DFT results

Q: What does r2SCAN give for diffusion of the pair of substitutional S and a vacancy on Ni sites along the Σ3 (111)[1-10] symmetric tilt grain boundary in CsCl-type NiAl (remark: not checked against measurements)?
A: The segregation energy from the same defect in bulk NiAl (negative if bound) is -1.78 eV.